First-principles data

According to DFT (PBEsol), NaCl-type tin arsenide ([110]–[001] shear strain: +2.4%) (remark: doubtful) has a density of states within about 0.2 eV of the Fermi level of 0.332 states/eV per atom.
At the DFT (PBEsol) level, BaFe2HfO6 (space group P4/mmm, #123) (lattice fixed to that of BaAl2HfO6) shows a density of states within about 0.2 eV of the Fermi level of 0.507 states/eV per atom, a spin polarisation near the Fermi level of -48.61 % and a largest spin moment on one atom of 1.794 μB.
At the revPBE level, HfTi2Si3 (space group Cmmm, #65) shows a density of states within about 0.2 eV of the Fermi level of 0.523 states/eV per atom.
At the DFT-LDA level, ScZr2C3 (space group I4/mmm) (+3% biaxial strain in the (110) plane) shows a density of states within about 0.2 eV of the Fermi level of 0.337 states/eV per atom, an energy relative to the unstrained cell of 31.11 meV/atom and a mean in-plane stress, positive in tension of 13.01 GPa.
At the DFT (PBE) level, NbW (space group P4/mmm, #123) shows a density of states within about 0.2 eV of the Fermi level of 0.662 states/eV per atom and a mean Fermi velocity of 7.194 10⁵ m/s.
At the WC level, CuInSn (space group I4mm) (at 3 GPa) (remark: doubtful) shows a density of states within about 0.2 eV of the Fermi level of 0.475 states/eV per atom and a mean Fermi velocity of 9.526 10⁵ m/s.
At the optB86b-vdW level, Co2GeSi (space group P21/m, #11) shows a density of states within about 0.2 eV of the Fermi level of 0.604 states/eV per atom, a spin polarisation near the Fermi level of -10.96 % and a largest spin moment on one atom of 0.296 μB.
At the optB88-vdW level, Ti2Cl3I3 (space group Amm2, #38) (uniaxial strain ∥ [100]: -0.5%) (remark: doubtful) shows a density of states within about 0.2 eV of the Fermi level of 0.549 states/eV per atom.
At the DFT (PBEsol) level, a 2D slab of InSbTe3 (under an in-plane biaxial strain of +3%) (remark: doubtful) shows a density of states within about 0.2 eV of the Fermi level of 0.094 states/eV per atom.
At the DFT-LDA level, PtMoTe4 (space group P-6m2, #187) (under biaxial strain of +2% in the (0001) plane) shows a density of states within about 0.2 eV of the Fermi level of 0.547 states/eV per atom.
At the DFT-LDA level, SnPbSi2Ge4 (space group Fmm2, #42) (under biaxial strain of -4.5% in the (001) plane) shows a density of states within about 0.2 eV of the Fermi level of 0.066 states/eV per atom, an energy relative to the unstrained cell of 40.01 meV/atom and a mean in-plane stress, positive in tension of -6.177 GPa.
At the r2SCAN meta-GGA level, GeSb2Se2Te2 (space group R-3m, #166) shows a density of states within about 0.2 eV of the Fermi level of 0.114 states/eV per atom.